First-principles data

- Ta2NbWGe2Si6 in I4mm: HSE06 (remark: doubtful) mixing energy relative to TaWGeSi3 and TaNbGeSi3 in the P4mm structure -2.249 meV atom⁻¹